Task: estimate the TASK on r2SCAN geometries result for Zn-doped 4H-SiC (P6₃mc, 1.3×10²¹ cm⁻³, 2.78% of C sites substituted) (periodic array of neutral dopants, site beside 4 Si (hexagonal), at the undoped r2SCAN lattice, site symmetry 3m, no spin-orbit coupling) (remark: not checked against measurements; another form is close in energy, and other methods may prefer it).
Answer: calculated band center of the third-lowest majority-spin impurity band in the gap above the VBM 2.03 eV, calculated bottom of the third-lowest majority-spin impurity band in the gap (above the valence band edge) 1.64 eV, calculated top of the third-lowest majority-spin impurity band in the gap (above the valence band edge) 2.34 eV, band filling of the third-lowest majority-spin defect band in the gap 30 %, share on Zn of the third-lowest majority-spin impurity band in the gap 29 % and share on Zn's neighbors of the third-lowest majority-spin impurity band in the gap 29 %

Q: What does LAK on r2SCAN geometries give for Cd-doped 4H-SiC (P6₃mc, 1.3×10²¹ cm⁻³, 2.78% of C sites substituted) (periodic array of neutral dopants, site beside 4 Si (hexagonal), at the undoped r2SCAN lattice, site symmetry 3m, no spin-orbit coupling) (remark: not checked against measurements; another form is close in energy, and other methods may prefer it)?
A: The calculated band center of the third-lowest majority-spin impurity band in the gap above the VBM is 2.49 eV, the calculated bottom of the third-lowest majority-spin impurity band in the gap (above the valence band edge) is 2.13 eV, the calculated top of the third-lowest majority-spin impurity band in the gap (above the valence band edge) is 2.73 eV, the band filling of the third-lowest majority-spin defect band in the gap is 30 %, the share on Cd of the third-lowest majority-spin impurity band in the gap is 28 % and the share on Cd's neighbors of the third-lowest majority-spin impurity band in the gap is 29 %.